Computed values

SnFeMg14Si8O32 (P-1)
functional: r2SCANh
enthalpy of formation: -2.93 eV/atom

Sm2GeO8B2 (C2/c)
functional: r2SCAN
enthalpy of formation: -2.87 eV/atom

VSCl (C2/m)
functional: r2SCAN+D4
enthalpy of formation: -1.45 eV/atom

yttrium vanadium oxide Y3VO6 (Cmc21)
functional: r2SCAN+U
enthalpy of formation: -3.55 eV/atom

In8ZnBi8Sr7Ba8O48 (P1)
functional: B3LYP
enthalpy of formation: -1.94 eV/atom

niobium boride NbB3 (C2/c)
functional: r2SCAN
enthalpy of formation: -0.52 eV/atom

V2SiO5 (I41/amd)
functional: HSE06
enthalpy of formation: -2.85 eV/atom

bismuth indium tantalum oxide BiInTa2O8 (P-1)
functional: r2SCAN
enthalpy of formation: -2.50 eV/atom